Compound; Case; Functional; Remark; Result
Ni substituting for one Cu atom at a depth of 1.8 Å in Cu(100); -; BEEF-vdW on rescaled rev-vdW-DF2 geometries; the same calculation in rev-vdW-DF2 missed its lab check on pure metals; "substitution energy E_sub (Ni from FM bulk Ni, Cu to bulk Cu) -0.02 eV; segregation energy E_seg with respect to the same type of site at a depth of 5.4 Å (negative if this site is favoured) 0.00 eV"
P in place of one Ru atom 4.6 Å below the Ru(10-10) surface; -; RPBE on rescaled rev-vdW-DF2 geometries; the same calculation in rev-vdW-DF2 missed its lab check on pure metals; substitution energy of P for Ru (P referenced to gas-phase PH3 minus 3/2 H2, Ru to solid Ru) 0.75 eV
one bromine atom incorporated on the silicon sublattice of CoSi at 0.6 Å below the Co/Si-terminated (100) face; optimized geometry has Br off its nominal site; RPBE on rescaled rev-vdW-DF2 geometries; "the same calculation in rev-vdW-DF2 missed its lab check on pure metals; the clean slab may be magnetic"; formation energy of substitutional Br on the Si site relative to HBr(g) − 1/2 H2(g) and Si(s) 1.28 eV
Mg in place of one W atom 3.1 Å below the W(100) surface; -; r²SCAN+rVV10 on rescaled rev-vdW-DF2 geometries; the same calculation in rev-vdW-DF2 missed its lab check on pure metals; "formation energy of substitutional Mg on the W site (referenced to the elemental solids) 1.31 eV; segregation energy E_seg with respect to the same type of site at a depth of 4.6 Å (negative if this site is favoured) -0.46 eV"
Ag substituting for one Pd atom at a depth of 2.3 Å in Pd(111); -; RPBE on rescaled rev-vdW-DF2 geometries; the same calculation in rev-vdW-DF2 missed its lab check on pure metals; "formation energy of substitutional Ag on the Pd site (referenced to the elemental solids) -0.07 eV; segregation energy E_seg with respect to the same type of site at a depth of 4.5 Å (negative if this site is favoured) -0.06 eV"
P in place of one Si atom in the top plane of the Si/Ti-terminated C54-TiSi2(131) surface; shortest axis a, longest axis c; r²SCAN+rVV10 on rescaled rev-vdW-DF2 geometries; the same calculation in rev-vdW-DF2 missed its lab check on pure metals; "substitution energy of P for Si (P referenced to gas-phase PH3 minus 3/2 H2, Si to solid Si) -1.11 eV; segregation energy E_seg with respect to the same type of site at a depth of 4.6 Å (negative if this site is favoured) -0.47 eV"
Zn in place of one Rh atom 4.5 Å below the stepped Rh(211) surface; -; r²SCAN+rVV10 on rescaled rev-vdW-DF2 geometries; "the same calculation in rev-vdW-DF2 missed its lab check on pure metals; the slab may have a lower magnetic state"; formation energy of substitutional Zn on the Rh site (referenced to the elemental solids) -0.42 eV
one S-for-Si substitution 3.0 Å deep in NiSi2(111) with Si termination; -; RPBE on rescaled rev-vdW-DF2 geometries; the same calculation in rev-vdW-DF2 missed its lab check on pure metals; "substitution energy of S for Si (S referenced to gas-phase H2S minus H2, Si to solid Si) 1.70 eV; segregation energy E_seg with respect to the same type of site at a depth of 4.6 Å (negative if this site is favoured) 0.06 eV"
Ag atom occupying an W site in amorphous W4N; averaged over sites; PBEsol on r²SCAN geometries; "not checked against measurements; a learned potential made the glass"; substitutional formation energy referenced to bulk Ag and bulk W 1.56 eV
one arsenic atom incorporated on the cobalt sublattice of CoAl at 4.1 Å below the Al/Co-terminated (110) face; -; rev-vdW-DF2; this method missed its lab check on pure metals; energy to replace one cobalt atom with arsenic, referred to gaseous AsH3 less 3/2 H2 and to ferromagnetic solid cobalt 2.22 eV
Cl_Mo substitutional defect in the outermost plane of the stepped Mo(321) facet; optimized geometry has Cl off its nominal site; rev-vdW-DF2; this method missed its lab check on pure metals; "formation energy of substitutional Cl on the Mo site relative to HCl(g) − 1/2 H2(g) and Mo(s) -1.96 eV; segregation energy E_seg with respect to the same type of site at a depth of 4.0 Å (negative if this site is favoured) -5.57 eV"
F in place of one Al atom 2.5 Å below the Al/Sc-terminated Al3Sc(111) surface; F relaxes off the site; BEEF-vdW on rescaled rev-vdW-DF2 geometries; the same calculation in rev-vdW-DF2 missed its lab check on pure metals; "formation energy of substitutional F on the Al site relative to HF(g) − 1/2 H2(g) and Al(s) 0.82 eV; segregation energy E_seg with respect to the same type of site at a depth of 4.9 Å (negative if this site is favoured) -0.23 eV"
Hf substituting for one Al atom at a depth of 2.4 Å in Al(111); -; BEEF-vdW on rescaled rev-vdW-DF2 geometries; the same calculation in rev-vdW-DF2 missed its lab check on pure metals; "formation energy of substitutional Hf on the Al site (referenced to the elemental solids) -0.87 eV; segregation energy E_seg with respect to the same type of site at a depth of 4.7 Å (negative if this site is favoured) 0.21 eV"
substitutional Sb at the Mo site 5.0 Å below the Si-terminated (112) surface of tetragonal MoSi2; -; RPBE on rescaled rev-vdW-DF2 geometries; the same calculation in rev-vdW-DF2 missed its lab check on pure metals; substitution energy of Sb for Mo (Sb referenced to gas-phase SbH3 minus 3/2 H2, Mo to solid Mo) 4.53 eV
As in place of one Al atom in the top plane of the Al/Ni-terminated NiAl(110) surface; -; BEEF-vdW on rescaled rev-vdW-DF2 geometries; the same calculation in rev-vdW-DF2 missed its lab check on pure metals; "substitution energy of As for Al (As referenced to gas-phase AsH3 minus 3/2 H2, Al to solid Al) -0.49 eV; segregation energy E_seg with respect to the same type of site at a depth of 4.2 Å (negative if this site is favoured) -1.53 eV"
one Ga-for-Si substitution 4.5 Å deep in CoSi2(111) with Si termination; -; BEEF-vdW on rescaled rev-vdW-DF2 geometries; "the same calculation in rev-vdW-DF2 missed its lab check on pure metals; the thin clean slab is slightly more stable with its upper planes slid"; "substitution energy of Ga for Si (Ga referenced to gas-phase GaH3 minus 3/2 H2, Si to solid Si) -0.68 eV; segregation energy E_seg with respect to the same type of site at a depth of 6.1 Å (negative if this site is favoured) 0.00 eV"
Ru in place of one Ti atom 5.1 Å below the Si/Ti-terminated Ti5Si3(0001) surface; -; rev-vdW-DF2; this method missed its lab check on pure metals; formation energy of substitutional Ru on the Ti site (referenced to the elemental solids) 0.68 eV
MnP-type RhSi(011) slab in which one Rh atom 0.8 Å below the Si-terminated surface is replaced by W; b < a < c setting; rev-vdW-DF2; this method missed its lab check on pure metals; "formation energy of substitutional W on the Rh site (referenced to the elemental solids) 2.86 eV; segregation energy E_seg with respect to the same type of site at a depth of 3.3 Å (negative if this site is favoured) 0.44 eV"
Mo substituting for one Ir atom at a depth of 4.4 Å in Ir(111); -; BEEF-vdW on rescaled rev-vdW-DF2 geometries; the same calculation in rev-vdW-DF2 missed its lab check on pure metals; formation energy of substitutional Mo on the Ir site (referenced to the elemental solids) -1.22 eV
S_Ni substitutional defect in the first atomic layer of the Ni-terminated δ-Ni2Si(100) surface; S relaxes to an off-site position, axes chosen so that b < a < c; r²SCAN+rVV10 on rescaled rev-vdW-DF2 geometries; "the same calculation in rev-vdW-DF2 missed its lab check on pure metals; the clean slab may be magnetic; run without spin, though it may be magnetic; metastable, as the impurity lies lower away from the site"; substitution energy with S referenced to gas-phase H2S minus H2 and Ni to ferromagnetic bulk Ni -0.87 eV
one Ti-for-Si substitution 0.4 Å deep in TaSi2(10-12) with Si termination; -; RPBE on rescaled rev-vdW-DF2 geometries; the same calculation in rev-vdW-DF2 missed its lab check on pure metals; "formation energy of substitutional Ti on the Si site (referenced to the elemental solids) 0.88 eV; segregation energy E_seg with respect to the same type of site at a depth of 4.2 Å (negative if this site is favoured) -0.07 eV"
substitutional As at the W site 3.1 Å below the Si-terminated (112) surface of tetragonal WSi2; optimized geometry has As off its nominal site; RPBE on rescaled rev-vdW-DF2 geometries; "the same calculation in rev-vdW-DF2 missed its lab check on pure metals; metastable, as a structure with a displaced host atom lies lower"; "substitution energy of As for W (As referenced to gas-phase AsH3 minus 3/2 H2, W to solid W) 3.20 eV; segregation energy E_seg with respect to the same type of site at a depth of 5.1 Å (negative if this site is favoured) -0.69 eV"
C_Ni defect at a site 4.0 Å under the (111) surface of ferromagnetically ordered Ni; optimized geometry has C off its nominal site; r²SCAN+rVV10 on rescaled rev-vdW-DF2 geometries; the same calculation in rev-vdW-DF2 missed its lab check on pure metals; E_sub (C vs. CH4(g) − 2 H2(g), Ni vs. FM solid Ni) 3.63 eV
one H-for-Al substitution 4.0 Å deep in Al3Ta(110) with Al termination; H sits at the side of the vacancy, whose formation is included; rev-vdW-DF2; this method missed its lab check on pure metals; substitution energy (H taken from gaseous ½ H2, Al returned to solid Al) 1.74 eV